Computed values

TaNb$_2$N$_3$ [P$\bar{6}$m2], neutral Nb-on-Ta antisite defect (Nb$_{\mathrm{Ta}}$), pure-element reservoirs, 24-atom supercell by DFT-PBE (remark: doubtful: it includes the strain energy of another functional's geometry) → defect formation enthalpy ΔH$_f$ -0.1 eV